Computed values

[HSE06 on r²SCAN geometries] amorphous InZnO_x (In/Zn = 2/1), Zn atom (bonded to 4 O; 3.92 Å from the defect) at an O vacancy (charge 0; the missing O was bonded to 3 In and 1 Zn; nearest metals In at 1.7 Å, In at 2.2 Å, Zn at 2.3 Å, In at 2.7 Å and Zn at 3.4 Å) (remark: such values missed their lab check; a learned potential made the glass; it may ionize in a larger cell): quadrupole coupling C_Q of ⁶⁷Zn = 24.7 MHz
[r2SCAN meta-GGA] amorphous GaZnO_x (Ga/Zn = 1/2), Zn atom (bonded to 4 O; 3.89 Å from the defect) at an O vacancy (charge 0; the missing O was bonded to 1 Ga and 2 Zn; nearest metals Zn at 1.6 Å, Zn at 1.6 Å, Ga at 1.6 Å, Zn at 3.3 Å and Zn at 3.4 Å) (remark: such values missed their lab check; a learned potential made the glass): quadrupole coupling C_Q of ⁶⁷Zn = 24.1 MHz, field-gradient asymmetry η = 0.21